ZrMn2Pd9 [P4/mmm] by AM05 -> net magnetic moment μ 0.70 μB per atom
Ag2CuSnSe4 [I-4] by PBEsol -> cell volume per atom 24.8 Å3/atom
NaMoIn2F6 [Fm-3m] by PBEsol -> formation energy per atom -2.05 eV atom⁻¹
Sn3TiTe8 [C2/m] by rev-vdW-DF2 -> ρ 6.493 g/cc, average nearest-neighbour interatomic distance 2.905 Å, unit-cell parameter a 24.80 Å, b 4.050 Å, unit-cell edge length c 7.454 Å, conventional unit cell angle β 103.3 deg
trirutile ZnTa2O6, +1.5% equibiaxial strain in (100) by r2SCAN -> unit-cell edge length c 9.347 Å, ρ 8.283 g/cc, average nearest-neighbour interatomic distance 2.004 Å, d_min(O–first shell) 1.987 Å, longest center-to-vertex distance in the O coordination polyhedron 2.155 Å, out-of-plane strain normal to (100) -1.819 %
Ti2CN [P-3m1], ordered P-3m1 structure with 33% unlike-atom pairs by PBEsol -> cell volume per atom 9.7 Å3/atom
cubic SrTiO3 [Pm-3m], +2.4% biaxial strain in the (111) plane, other dimensions held by optB88-vdW -> strain energy 17.43 meV/atom, avg. in-plane stress (+ = tension) 9.265 GPa
NbIrCo2 [Amm2] by r2SCAN -> unit-cell parameter a 4.227 Å, b 5.345 Å, unit-cell edge length c 9.166 Å, ρ 12.93 g/cc, average nearest-neighbour interatomic distance 2.554 Å